DFT results

Formula; System; Theory; Calculated energy gap [eV]
germanium-III; -0.5% biaxial strain in the (001) plane; GFN1-xTB (tight binding); 0.5